DFT results

r2SCAN+rVV10 gives the reaction Si-N + H2 → Si-H + H-N of one molecule with one Si-N bond in a-Hf2Si2O5N2 (at one 1.71 Å bond picked for a low transition state, with the attacked Si bonded to 2 O and 2 N, and the leaving N to 1 Si and 3 Hf at angles of 84°, 123° and 134° to the bond, in the product) (remark: a learned potential made the glass; other bonds change too; the attacked bond doesn't fully break) a net Bader charge of the silicon atom under attack of 3.13 e, a net atomic charge of the leaving N from Bader analysis of -1.73 e, a partial charge (Bader) on the attacking H of the molecule of -0.69 e and a transferred-H Bader charge of 0.40 e.

r2SCAN predicts that the (001) surface of SiO2 (P41212) (α-cristobalite structure, 20.7 Å slab, relaxed in the 1×1 cell, cut between atomic planes 0.79 Å apart, with O outermost on both sides, for the outermost O atom) (remark: may depend on the slab's thickness; the slab may have begun to change phase, so it may depend on the thickness) has an out-of-plane displacement Δz from the bulk site (positive outward) of -0.12 Å, a displacement parallel to the surface from the ideal bulk site of 0.26 Å, a Bader effective charge Q of -1.47 e and a d_min(O-Si) of 1.511 Å.